Within MACE-MPA-0 (machine-learned potential), the (11-20) surface of Cd2ZnS3 (P3m1) (8.1 Å film) is found to have a surface energy γ of 0.30 J/m².
The (100) surface of CoNi2Si6 (I4/mmm) (7.6 Å film) was studied in DFT (PBE), where its surface energy γ equals 1.35 J/m².